First-principles data

1. a-SiO2 (4.1 OH/nm²), band of the rock of CH2 bonded to C and N (mixed with the rock of CH3 bonded to C; rock of CH3 bonded to N; the higher in wavenumber of 2 such; one mode per cell) at the reacting site after the step O-H* + Hf(NEtMe)4 → O-Hf(NEtMe)3* + HNEtMe, 1.5 nm² cell: rev-vdW-DF2 (remark: not checked against measurements; one small patch, and a learned potential made the glass; the product may have lower forms) infrared intensity (per cell, field normal to the surface) 2.2 km/mol
2. Si(111), with one H on each top Si atom, band of the Si-Si stretch of Si bonded to three C and Si (mixed with the motion of the slab's own bonds; one mode per cell) at the reacting site after the step Si-H* + SiMe3(NMe2) → Si-SiMe3* + HNMe2, 1.2 nm² cell: r²SCAN+rVV10 (remark: not checked against measurements; this method's intensities are noisy on Si and Ge, and weak ones by twofold or more; the product may have lower forms; less sure, as it couples to atoms that were held) infrared intensity (per cell, field normal to the surface) 0.4 km/mol